r²SCAN+D3(BJ)-ATM gives a (010) slab of Cu<sub>2</sub>SiS<sub>3</sub> in Fdd2, No. 43 (16.5 Å thick) (remark: doubtful: the result may owe much to the strain of another method's geometry) an electron affinity of 4.10 eV.
r²SCAN predicts that a (010) slab of Sr<sub>2</sub>MgPt<sub>2</sub>Sn<sub>3</sub> in Cm, No. 8 (11.1 Å thick) has a mean distance to the nearest neighbour of 2.807 Å, a distance between the film's outermost nuclei of 9.354 Å and a shortest distance between two atoms of 2.632 Å.
LDA predicts that the (100) surface of YbVO4 in I41/amd (3.5 Å film) (remark: doubtful: it includes the strain energy of another functional's geometry) has a surface energy of 0.78 J/m².
r²SCAN predicts that germanium ditelluride (GeTe<sub>2</sub>) in P4<sub>1</sub>2<sub>1</sub>2, No. 92 has a formation energy of 0.02 eV per atom.
SCAN+rVV10 gives lead replacing silver in YbAgSe<sub>2</sub> in P2<sub>1</sub>2<sub>1</sub>2<sub>1</sub>, No. 19 (1 of 8 replaced) (remark: doubtful: it includes the strain energy of another functional's geometry) a substitution energy of 1.30 eV.
r²SCAN+D3(BJ) gives a (100) slab of Au<sub>3</sub>InSb<sub>2</sub> in I4/mmm, No. 139 (7.9 Å thick) a surface energy of 0.92 J/m².
HSE06+D3(BJ) gives a neutral vacant hafnium site in HfSnS<sub>4</sub> in P-3m1, No. 164 (simulation box of 36 atoms) a calculated widest gap near the Fermi level of 1.696 eV and a calculated gap between filled and empty levels of 1.696 eV.
PBEsol gives lead replacing aluminum in Sc<sub>6</sub>Al<sub>2</sub>N in Fm-3m, No. 225 (1 of 8 replaced) a substitution energy of -0.29 eV.
HSE06 gives niobium replacing indium (site 1 of 2) in In<sub>3</sub>Te<sub>4</sub> in R-3m, No. 166 (1 of 12 replaced) a density of states within about 0.4 eV of the Fermi level of 0.371 states/eV per atom.
r²SCAN gives Hf3ZrO8 in I-42m a lattice constant a of 5.067 Å, a lattice constant c of 10.42 Å, a density of 9.370 g/cm³, a mean distance to the nearest neighbour of 2.060 Å and a mean distance from Hf to its 4 nearest neighbours of 2.060 Å.
vdW-DF-cx predicts that germanium replacing gallium in Ba<sub>2</sub>GaSn<sub>6</sub> in Fm-3m, No. 225 (1 of 4 replaced) (remark: doubtful: it includes the strain energy of another functional's geometry) has a substitution energy of 0.14 eV.
TM gives Ba<sub>2</sub>SrCaTe<sub>4</sub> in P2/m, No. 10 (remark: doubtful: it includes the strain energy of another functional's geometry) an energy of mixing from BaSrTe2 and BaCaTe2 in the R-3m structure of 5.019 meV/atom.